Calculations on the (10-10) facet of Hf3CN2 (#164) (11.2 Å film) with DFT (PBE) yield a N(E) within ~0.2 eV of EF of 0.258 states/eV per atom.

Calculations on ordered Sc0.6In0.4N (#12) with DFT (PBEsol) (remark: without LO-TO splitting) yield a highest optical phonon frequency at Γ of 587 1/cm.

Calculations on ZnMg2S3 (#71) with r²SCAN0 yield a theoretical largest spacing between adjacent energy levels near the Fermi level of 3.475 eV and a theoretical highest occupied to lowest unoccupied eigenvalue gap of 3.475 eV.

Calculations on the point defect P_As in lautite (CuAsS) (25% P) with DFT (r2SCAN) yield a N(E) within ~0.4 eV of EF of 0.078 states/eV per atom.